DFT results

[r²SCAN] ZrIrAl (P6̄2m), (112̄0) slab: surface energy σ = 1.98 J/m^2
[r2SCAN+U] MnZr(BO₃)₂ (R3̄): ρ_calc = 4.20 g/cm³, energy relative to the most stable decomposition products = 9 meV/atom
[r²SCAN] Mg₃Rh₃Ga (Cmmm): incompressibility = 106 GPa
[GGA-PBEsol] La₆As₅Se (C2/m), (131) slab: work function Φ = 3.31 eV
[r²SCAN] UGe₂ (Cmmm): rigidity modulus = 56 GPa, tensile modulus = 138 GPa
[HSE] Sr7LaBi16O48 (P-31m): mean atomic volume = 15.9 A^3/atom
[r²SCAN] Ni₄Cu₄Zn (I4/mmm), (301) slab: work function Φ = 4.88 eV
[HSE] Nd₂Ta₂O₇Cl₂ (C2/m) (remark: 4f levels left out): calculated E_g (direct) = 4.69 eV, calculated E_g (with SOC) = 4.62 eV
[r2SCAN+U] Bi₂CuFeO₆ (R3): largest atom-resolved magnetic moment = 3.78 μB, saturation magnetisation μ_0M_s = 0.29 T
[r²SCAN] LiPt3 (Pm-3m), (211) surface: work function Φ = 4.71 eV
[HSE] BaGeTeO₆ (P6̄c2): calculated band gap E_g = 4.95 eV
[r²SCAN] LaCoGe (P4/nmm), (001) slab: surface energy σ = 0.43 J/m^2
[r2SCAN, with faces that a learned potential relaxed and DFT didn't] EuIr₄In₂Ge₄ (I4̄2m): energy of formation of a 5 nm nanocrystal based on surface slabs optimised with an ML potential instead of DFT = -0.315 eV atom⁻¹
[r2SCAN+rVV10] cubic carnegieite NaAlSiO₄: E_f = -2.98 eV atom⁻¹ [expt.: NaAlSiO4 (phase not stated): formation enthalpy -3.1014 eV/atom (298 K)]
[a hydrogen-like model (on r2SCAN+rVV10's band mass)] BiSb7Te12 (C2/m), N on Te's site (remark: a hydrogen-like estimate): energy separation between the deepest defect level and the nearest band edge = 0.00 eV, E_A − E_V for N = 0.00 eV
[r²SCAN] Ag₁₆ZnGa₆B₈PoS₃₂ (I4̄): E_f = -0.42 eV atom⁻¹